Calculated properties

When the point defect Li<sub>Ag</sub> (4-fold site) in Sr<sub>2</sub>Ag<sub>3</sub>ZnAl<sub>4</sub> (space group C222) (site fraction 1/9) is calculated with DFT (PBEsol), the substitution energy is 0.44 eV.

When the neutral point defect Ge<sub>Ca</sub> in Ca<sub>3</sub>Ru<sub>4</sub>Ge<sub>4</sub> (space group I-43m) (vs. pure elements, 44 atoms/cell) is calculated with N12 (remark: doubtful: it includes the strain energy of another functional's geometry), the formation energy is 1.88 eV.